Calculated properties

At the transition-state theory on r²SCAN+rVV10 level, the reaction Si-N + H2O → Si-OH + H-N of one molecule with one Si-N bond in hydrogenated amorphous silicon nitride (SiN:H) with 20% H (modelled as Si44N62H26) (at one 1.71 Å bond picked as typical, with the attacked Si bonded to 4 N, and the leaving N to 3 Si at angles of 111° and 131° to the bond) (remark: not checked against measurements; the glass is a bond-switching model; other bonds change too; the attacked bond doesn't fully break; no tunnelling or back reaction) shows a log10 of the pre-exponential factor in s⁻¹ at 900 °C, including the zero-point contribution of 12.6.
At the r²SCAN on r²SCAN+rVV10 geometries level, Zn substituting for Li at a (11-20)-oriented 180° domain wall in R3c LiNbO<sub>3</sub> (the Y wall, charge +1, defect at (0.25, 0.25, 0.25) of the non-polar parent's rhombohedral cell, one defect per 82 Å² of wall) (remark: not checked against measurements; uncorrected for its images' field, which can attract the wall) shows a barrier to the wall stepping through the defect in the more favorable direction of 0.220 eV, a domain-wall step barrier through the defect, harder direction of 0.242 eV, a ΔE<sub>barrier</sub> for the DW to pass the defect, overall, easier direction of 0.273 eV and an overall energy barrier for the domain wall to pass the defect, harder direction of 0.279 eV.
According to transition-state theory on rev-vdW-DF2//r²SCAN+rVV10, the reaction O-H* + SiH(NMe2)3 → O-SiH(NMe2)2* + HNMe2 (SiH(NMe2)3 = tris(dimethylamino)silane) on model SiOCH: methylated a-SiO<sub>2</sub>, 2.8 Si-CH<sub>3</sub> nm⁻², 1.4 OH nm⁻² (1.45 nm² cell, gas at 10 Pa) (remark: this method missed its lab check on sticking probabilities; a higher saddle may lie on the way; one patch of a glass that a learned potential made; the slab may have a lower form) has a lg(r<sub>net</sub> / s⁻¹) per site, competing pathways excluded, T = 150 °C of -0.6, a lg(r<sub>net</sub> / s⁻¹) per site, competing pathways excluded, T = 250 °C of -1.1, a lg(r<sub>net</sub> / s⁻¹) per site, competing pathways excluded, T = 350 °C of -1.5 and a lg(r<sub>net</sub> / s⁻¹) per site, competing pathways excluded, T = 450 °C of -1.7.
At the DFT (r2SCAN) level, polar orthorhombic (Pca21) Hf0.5Zr0.5O2 with Y on 6.25% of the cation sites, Ge on 3.12% of the cation sites and compensating vacancies on 1.56% of the O sites (stress-free, one quasi-random Zr15Hf14Y2GeO63 cell, uniform polarization reversal with oxygen crossing the cation planes, through Pbcm) (remark: the same calculation in r2SCAN+rVV10 missed its lab check; real films switch at far lower fields) shows a homogeneous-switching coercive field from the path's steepest slope, forward of 17.9 MV/cm and a theoretical intrinsic coercivity from the steepest slope of the polarization-reversal path, backward of 18.9 MV/cm.
At the detailed balance with unit sticking on RPBE//rev-vdW-DF2 level, HCl(ads) on Al-terminated CuAl<sub>2</sub>(001), θ phase (remark: the same calculation in rev-vdW-DF2 missed its lab check on binding energies; some starts fell apart, so it may be short-lived) shows a common logarithm of the desorption rate coefficient k<sub>des</sub> in s⁻¹ at 200 °C of 13.8, a common logarithm of the desorption rate coefficient k<sub>des</sub> in s⁻¹ at 300 °C of 13.8 and a common logarithm of the desorption rate coefficient k<sub>des</sub> in s⁻¹ at 400 °C of 13.8.
According to rev-vdW-DF2 on r²SCAN+rVV10 geometries, the reaction Hf-O + H2 → Hf-H + H-O of one molecule with one Hf-O bond in amorphous HfSiO4 (at one 2.07 Å bond picked as typical, with the attacked Hf bonded to 6 O, and the leaving O to 1 Si and 2 Hf at angles of 100° and 141° to the bond) (remark: barely checked against measurements; a learned potential made the glass; probably about 0.2 eV too low, to judge by coupled cluster on molecules; the search is unsure in glasses with a metal; the attacked bond doesn't fully break) has an energy of the activated complex relative to the free gas and the bare glass of 1.95 eV and an E<sub>a</sub> (from the molecule's lowest state next to the bond) of 1.71 eV.
At the HSE06+D3(BJ)//r²SCAN+rVV10 level, a 4-atom Pd cluster on monolayer MoS2 (lowest form found, unreacted with the surface) (remark: the same calculation in r2SCAN+rVV10 missed its lab check) shows a binding energy per atom relative to isolated adatoms (positive = bound) of 0.19 eV, an average energy per atom needed to remove all atoms of the cluster from the surface to vacuum as free atoms of 2.46 eV and an E_2 + E_2 − E<sub>N</sub> (adsorbed clusters, N the total number of atoms) of 0.53 eV.
According to DFT (r2SCAN), an O atom (bonded to 2 In and 1 Ga; 3.94 Å from the defect) at interstitial H (charge -1; as a hydroxyl; nearest metals Zn at 2.3 Å, In at 2.6 Å, In at 2.7 Å, In at 2.8 Å and Ga at 2.9 Å) in underdense amorphous InGaZnO<sub>4</sub> of density 4.75 g/cm³ (remark: such values missed their lab check; a learned potential made the glass; metals trap two of the electrons, and in HSE06 such forms are almost never as stable as charge +1; includes a lasting rearrangement of the glass) has a ¹⁷O quadrupolar coupling constant C_Q of 4.22 MHz and an asymmetry η<sub>Q</sub> of the quadrupole coupling tensor of 0.56.
At the DD-RSH-CAM level, a substitutional W impurity at the Zr site in O2 Zr1 (P4<sub>2</sub>/nmc) shows a nearest-neighbour W–O distance, charge state -4 of 1.91 Å and a W displacement from the ideal lattice site, charge state -4 of 0.71 Å.
According to RPBE ΔSCF on r²SCAN+rVV10 geometries, a surface Rh atom (bonded to H and 9 Rh; level with the adsorbate-free surface's top heavy atom; one of 4 alike) beside reacted H2 (split into 2 × H (on Rh)) on pristine Rh(111) (coverage 1.01 per nm²) (remark: other products may be lower) has a Rh 3d5/2 core-level binding energy relative to E<sub>F</sub> (calibrated against one experimental peak) of 306.77 eV and a Rh 3d5/2 core-level shift with respect to the substrate line of -0.45 eV.
According to ωB97M-V/SMD//B3LYP-D4, the second transition state in the aqueous oxidation of the Ge-H bond of GeH(SiH3)(OH)-H (a cluster model of SiGe) by HO2⁻ (3 further explicit waters, etchant at 1 mol/L, multistep oxidation; at this point: H-O forms, Ge-H breaks and O-O breaks) (remark: probably too high, as this functional overestimates saddles with a long O-O bond) has a Wiberg bond order (WBO) of the germanium–hydrogen bond to the leaving group of 0.59, an intrinsic atomic orbital partial charge on the central germanium atom of 0.77 e and a leaving-hydrogen IAO charge of -0.03 e.
According to LAK ΔSCF on r²SCAN geometries, an Al atom (bonded to 3 O at 1.75 to 1.82 Å and 1 N at 1.89 Å; 2.1 Å into the amorphous Al2O3 from the electrode's outer plane) in a stack of Al<sub>2</sub>O<sub>3</sub> (amorphous) contacted on both sides by TiN(001) (remark: atoms' shifts narrowly missed their lab check; one small model of the interface; the stack has a lower, rebuilt form; the shift's zero is unsure by a few tenths of an eV; the frozen core made Al's shifts 12% off in test molecules) has an Al 2p peak shift toward higher binding energy from the average position in a-Al<sub>2</sub>O<sub>3</sub> at 3 to 5.5 Å from the metal surface of -1.08 eV.